DFT results

Crystal	Space group	System	Method	Remark	Result	observed
Hf2TiS6	-	sheet	DFT-r2SCAN	-	E_vac − E_CBM 5.6 eV	-
BaCdOS	Cmcm, no. 63	at the lattice parameters of BaZnOS	DFT (LDA)	-	calculated minimum direct band gap 1.729 eV	-
Fe4O3F5	Amm2, no. 38	uniaxial strain ε = -1.5% along [010]	DFT-PBE	-	unit cell dimension a 6.090 Å; length of lattice vector b 6.983 Å; lattice parameter c 6.386 Å; density ρ 4.480 g/cc; mean nearest-neighbour (NN) spacing 1.951 Å; shortest F–neighbor distance in the first coordination shell 2.024 Å	-
PbSi2Ge3	P3m1	+2.25% biaxial strain in the (0001) plane, other dimensions held	MACE-MPA-0 (machine-learned potential)	-	strain energy 9.421 meV/atom; average in-plane stress (tensile positive) 2.543 GPa	-
Ca2SnO4	Pbam	-	rigid-ion Morse (force field)	without LO-TO splitting	maximum zone-center phonon frequency (no LO-TO splitting) 724 cm⁻¹	-
Co2RuSi6	Immm, no. 71	-	RPBE	-	average DOS within approximately ±0.2 eV of the Fermi level 0.459 states/eV per atom	-
PbSi7C5Ge3	Pm	-	PET-OMat-S (machine-learned potential)	doubtful: the cell isn't fully relaxed	volume per atom 15 Å³/atom	-
MgCd2ZnSe4	Amm2, no. 38	ε = -3.6% along [100], all other strain components zero	DFT (LDA)	-	calculated VBM–CBM gap 0.8 eV	-
β-tin(IV) nitride	-	-	PET-MAD-S 1.6 (machine-learned potential)	-	compression modulus 115 GPa	Sn3N4 (γ, spinel, Fd-3m): bulk modulus = 149 GPa (equation of state)
tetragonal lead titanium oxide	-	ε = +1.5% along [110], all other strain components zero	GLLB-SC	-	calculated minimum direct band gap 4.252 eV	-
tungsten triselenide	P4/mbm, no. 127	+1.5% isotropic strain within the (001) plane	GFN1-xTB (tight binding)	doubtful: it relaxed to a cell whose proportions differ from the given one's by over 8%	calculated minimum direct band gap 0.970 eV	-
NbW	P4/mmm, no. 123	at the lattice parameters of NbRu	revPBE	-	average DOS within approximately ±0.2 eV of the Fermi level 0.560 states/eV per atom; mean Fermi velocity ⟨vF⟩ 8.704 10⁵ m/s	-
ordered W0.5Mo0.5Se2	-	2D slab, at the lattice parameters of WMoS4	DFT-PBEsol	-	calculated minimum direct band gap 1.412 eV	-
tolbachite (CuCl2)	C2/m	-	rev-vdW-DF2	-	min. optical phonon freq. at Γ (imag. as negative) 91.45 cm⁻¹	-
A-gadolinium(III) oxide	-	-	DFT-PBE	doubtful: it includes the strain energy of another functional's geometry	ΔE (vs. C2/m phase) 12.64 meV/atom	-
HfW3Se8	P1, no. 1	-	DFT-PBEsol	-	formation enthalpy -0.3 eV atom⁻¹	-
NbIr	P4/mmm	-	DFT-PBE	-	average DOS within approximately ±0.2 eV of the Fermi level 0.830 states/eV per atom; mean Fermi velocity ⟨vF⟩ 6.082 10⁵ m/s	-
ordered Ga0.5In0.5Sb	P3m1, no. 156	-	PET-OMat-S (machine-learned potential)	-	volume per atom 33 Å³/atom	-
HfPdNi	Pnma, no. 62	at 10 GPa	DFT-PBE	-	average DOS within approximately ±0.4 eV of the Fermi level 0.677 states/eV per atom	-
MnTaC2	Amm2, no. 38	-	PW91	-	average DOS within approximately ±0.2 eV of the Fermi level 0.535 states/eV per atom; mean Fermi velocity ⟨vF⟩ 3.466 10⁵ m/s; DOS spin polarization near EF -36.63 %; largest single-site spin moment (m_max) 0.971 Bohr magnetons	-
Li4SnO4	I4/m	-	DFT-PBEsol	-	volume per atom 11 Å³/atom	-
Li3Ta2NbO9	P-3m1, no. 164	-	HSE06@PBE	-	calculated minimum direct band gap 3.961 eV	-
niobium subcarbide	Fd-3m, no. 227	-	DFT-PBE	doubtful: the cell is unstable against strain in DFT	elastic constant C11 165.5 GPa; elastic constant C12 229.5 GPa; elastic constant C44 63.48 GPa	-
IrRhAl6	P-6m2	-	PET-OMAD-S (machine-learned potential)	-	formation enthalpy -0.5 eV atom⁻¹	-